Computed values

LAK on r²SCAN geometries predicts that an O atom (bonded to 1 In, 1 Ga and 2 Zn; 2.88 Å from the defect) at an O vacancy holding two H (charge 0; as two H on metals; the missing O was bonded to 3 Ga; nearest metals Ga at 1.6 Å, Ga at 2.1 Å, Ga at 2.8 Å, Ga at 2.9 Å and Zn at 3.3 Å) in amorphous InGaZnO₄ generated with a cooling rate of 3 K/ps (remark: such values missed their lab check; a learned potential made the glass; includes a lasting rearrangement of the glass) has a ¹⁷O NMR quadrupolar coupling parameter C_Q of -2.54 MHz.